DFT results

According to HSE, Zr3MoRu2Si3 (space group Amm2, no. 38) has an electronic density of states near the Fermi level (within about 0.2 eV) of 0.226 states/eV per atom.
At the HSE level, PtZn3 (space group Pmm2) shows an electronic density of states near the Fermi level (within about 0.2 eV) of 0.243 states/eV per atom, a Fermi velocity averaged over the Fermi surface of 11.32 10⁵ m/s, a shear modulus (VRH average) of 51.78 GPa, a Hill-averaged Young's modulus of 137.2 GPa, a Voigt-Reuss-Hill Poisson ratio ν_VRH of 0.325 and a polycrystalline P-wave velocity of 4.214 km s⁻¹.
According to r2SCAN+SOC, Pd3Mg (space group I4/mmm, no. 139) has an electronic density of states near the Fermi level (within about 0.2 eV) of 0.580 states/eV per atom and a Fermi velocity averaged over the Fermi surface of 2.902 10⁵ m/s.
At the LDA level, Ta3Ni (space group Pm-3n, no. 223) shows an electronic density of states near the Fermi level (within about 0.2 eV) of 0.974 states/eV per atom.
According to AM05, In2NAs (space group P3m1, no. 156) has an electronic density of states near the Fermi level (within about 0.2 eV) of 0.176 states/eV per atom and a Fermi velocity averaged over the Fermi surface of 3.845 10⁵ m/s.
At the MS0 level, ZnAg6Al (space group P-6m2, no. 187) (at the lattice parameters of MgAg6Al) shows an electronic density of states near the Fermi level (within about 0.2 eV) of 0.312 states/eV per atom.
At the sX-LDA level, γ-MoC (space group P-6m2) (+3% biaxial strain in the (10-10) plane) shows an electronic density of states near the Fermi level (within about 0.2 eV) of 0.184 states/eV per atom and a Fermi velocity averaged over the Fermi surface of 5.945 10⁵ m/s.
According to r2SCAN+D3(BJ)-ATM, ZrHfAlC (space group P-3m1, no. 164) has an electronic density of states near the Fermi level (within about 0.2 eV) of 0.301 states/eV per atom.